DFT results

DFT (PBEsol) gives the (100) surface of Pd3Cu [I4/mmm] (3.8 Å film) a work function φ of 5.15 eV.
RPBE gives the (10-11) face of rhombohedral diindium trioxide (6.9 Å thin film) a CBM depth below vacuum of 6.13 eV. Experimentally, In2O3 (Ia-3) has an electron affinity of 4.5 eV.
DFT (PBE) predicts that the (10-10) face of columbium carbide (NbC) [P63/mmc] (8.0 Å thin film) has a density of electronic states g(E) within roughly 0.2 eV on either side of the Fermi level of 0.469 states/eV per atom.
DFT (PBE) predicts that the (110) surface of zinc-blende AlP [F-43m] (15.6 Å film) has an average nearest-neighbor distance of 2.366 Å, a film thickness measured between the outermost atomic centers of 14.01 Å and a minimum distance between any two atoms of 2.334 Å.
DFT (PBEsol) predicts that the (111) face of L12 Pt3Mn [Pm-3m] (15.6 Å thin film) has a net magnetization of 1.08 Bohr magnetons per atom.
DFT (PBEsol) predicts that a Ta dopant on a Hf site (Ta_{Hf}) (next to 6 C) in Hf4C3N [Pm-3m] (1 out of 16) (remark: doubtful: it includes the strain energy of another functional's geometry) has a substitution energy E_sub of 0.51 eV.
DFT (PBE) gives a two-dimensional crystal of ordered GaTe0.5Se0.5 (remark: doubtful) an ionization potential (IP) of 5.04 eV.
DFT-LDA gives the (110) face of GaMg2Li [Fm-3m] (4.6 Å thin film) an average nearest-neighbor distance of 2.795 Å, a film thickness measured between the outermost atomic centers of 2.581 Å and a minimum distance between any two atoms of 2.762 Å.
DFT (PBEsol) gives neutral antisite In on the Al sublattice (In_{Al}) in ordered In0.5Al0.5P0.5Sb0.5 [Pmm2] (relative to the pure elements, supercell of 32 atoms) an energy of formation of 0.36 eV.
DFT-LDA gives a two-dimensional crystal of 1T-SnSSe (2-layer slab) (remark: doubtful) an ionization potential (IP) of 6.79 eV.
DFT (PBEsol) gives ordered Mg3Sb0.5P0.5As [Fmm2] a v_t (polycrystal) of 2.898 km s⁻¹ and a Debye temperature Θ_D from the average sound velocity of 331.3 K.
MACE-MPA-0 (machine-learned potential) gives Sn2CuAu [P-6m2] a heat of formation of -0.11 eV/atom.
DFT (PBEsol) gives Ti3Cr2N5 [C2/m] a heat of formation of -1.40 eV/atom.
DFT (PBEsol) predicts that ordered Zr0.5Ti0.5O2 [Pmn21] has a unit cell dimension a of 3.896 Å, a unit-cell parameter b of 6.241 Å, a lattice parameter c of 9.275 Å, a crystal density of 2.991 g/cm³, an average nearest-neighbor distance of 1.885 Å and a minimum distance between any two atoms of 1.791 Å. Measurements on Zr0.5Ti0.5O2 (orthorhombic, Pbcn) find a density of 5.15 g/cm³ (theoretical density from unit cell).
DFT (PBE) gives a two-dimensional crystal of CrVO2Cl2 a mean in-plane stiffness (2D Young's modulus) of 102.0 N/m, a largest single-site spin moment (m_max) of 2.442 μ_B and a mixing enthalpy ΔH_mix with respect to CrOCl and VOCl in the same 2D structure of 7.352 meV atom⁻¹.
DFT (PBE) predicts that potassium hexafluoroplatinate (K2PtF6) [P-3m1] has a calculated E_LUMO − E_HOMO of 2.401 eV.